First-principles data

Formula, System, Theory, Remark, Result
α-quartz SiO2, "nearest-neighbor Ga_Si–Zr_Si pair, spin magnetic moments of 2 and 1 μB in charge states +1 and 0, respectively, metastable in charge state 0", HSE06, it has rearranged away from the named sites; the same atoms are lower as another defect; one vibration describes it poorly; from an extrapolated curve; such values missed their lab check, "Huang Rhys factor (charge +1, from the geometry of charge 0) 59"
sapphire (Al2O3), "nearest-neighbor Hf_Al–H_i pair, spin magnetic moments of 0 and 1 μB in charge states +2 and +1, respectively, metastable in charge state +2", HSE06, one charge is never the lowest (negative U); the pair isn't bound at some charges; one vibration describes it poorly; such values missed their lab check, "Huang Rhys factor (charge +2, from the geometry of charge +1) 36; effective phonon energy (charge +2, along the +2/+1 configuration coordinate) 131 meV; Huang Rhys factor (charge +1, from the geometry of charge +2) 36; effective phonon energy (charge +1, along the +2/+1 configuration coordinate) 56 meV; emission width at 0 K (electron capture at charge +2) 0.60 eV"